crystal  space group  method  net moment [μB per atom]
cubic HfCuGa  F-43m  r2SCAN  0.00
rhombohedral TlMo(PO<sub>4</sub>)<sub>3</sub>  R-3  r2SCAN  0.00